compound  space group  method  average volume per atom [A^3/atom]
ordered CdSe0.5S0.5  P-4m2  PET-OMAD-S (machine-learned potential)  26.4